Calculated properties

DFT-PBEsol run on tetragonal Ti2TaNi [P4/mmm, tetragonal], (110)-oriented surface, 4.2 Å thick finished: work function Φ = 4.26 eV